Simulation summary

| compound | symmetry | method | result |
|---|---|---|---|
| Rh5Pt6Cu | Immm | r2SCAN with spin–orbit coupling | Cu orbital magnetic moment (spin quantization axis along b) -0.003 μB; Cu orbital magnetic moment (spin quantization axis along a) -0.004 μB |
| cubic Cs₂TlFeF₆ | No. 225 | r2SCAN with spin–orbit coupling | m_orb(Fe) for M ∥ [1 1 1̄] 0.013 μB; m_orb(Fe) for M ∥ [1 1̄ 0] 0.013 μB |
| GdZnAsO | P4/nmm | r2SCAN with spin–orbit coupling | local orbital moment on Gd for spin quantisation along the c axis 0.019 μB; Gd orbital magnetic moment (spin quantization axis along a) 0.017 μB |
| tetragonal BaFe₂Si₂ | No. 139 | r2SCAN with spin–orbit coupling | local orbital moment on Fe for spin quantisation along the c axis 0.048 μB; Fe orbital magnetic moment (spin quantization axis along a) 0.064 μB |
| Mn3Ni2Si | Fd-3m | r2SCAN with spin–orbit coupling | Mn orbital magnetic moment (spin quantization axis along a) 0.012 μB; Mn orbital magnetic moment (spin quantization axis along b) 0.013 μB |
| triclinic CaCrO₃ | No. 2 | r2SCAN with spin–orbit coupling | orbital contribution to the Cr magnetic moment with spins oriented along [−0.26 0.16 1] -0.038 μB; orbital contribution to the Cr magnetic moment with spins oriented along [1 −0.71 0.72] -0.030 μB |
| tetragonal Fe₂CoB₂ | No. 127 | r2SCAN with spin–orbit coupling | local orbital moment on Fe for spin quantisation along the c axis 0.042 μB; local orbital moment on B for spin quantisation along the c axis -0.002 μB; Fe orbital magnetic moment (spin quantization axis along a) 0.036 μB; B orbital magnetic moment (spin quantization axis along a) -0.003 μB |
| hexagonal Y₆FeAl₂ | No. 189 | r2SCAN with spin–orbit coupling | local orbital moment on Fe for spin quantisation along the c axis 0.042 μB; Fe orbital magnetic moment (spin quantization axis along a) 0.054 μB |
| CrRuIr4 | C2/m | r2SCAN with spin–orbit coupling | orbital contribution to the Cr magnetic moment with spins oriented along [0.93 0.06 1] 0.104 μB; orbital contribution to the Ru magnetic moment with spins oriented along [0.93 0.06 1] 0.018 μB; orbital contribution to the Cr magnetic moment with spins oriented along [1 −0.79 −0.65] 0.054 μB; orbital contribution to the Ru magnetic moment with spins oriented along [1 −0.79 −0.65] 0.024 μB |
| orthorhombic Ti₆WFe₅ | No. 71 | r2SCAN with spin–orbit coupling | W orbital magnetic moment (spin quantization axis along a) -0.002 μB; local orbital moment on W for spin quantisation along the c axis -0.005 μB |
| tetragonal CrFe₇ | No. 139 | r2SCAN with spin–orbit coupling | local orbital moment on Cr for spin quantisation along the c axis -0.018 μB |
| rhombohedral Na₃MnCr₃Se₈ | No. 166 | r2SCAN with spin–orbit coupling | local orbital moment on Mn for spin quantisation along the c axis 0.028 μB; local orbital moment on Cr for spin quantisation along the c axis 0.003 μB; Mn orbital magnetic moment (spin quantization axis along a) 0.026 μB; Cr orbital magnetic moment (spin quantization axis along a) -0.002 μB |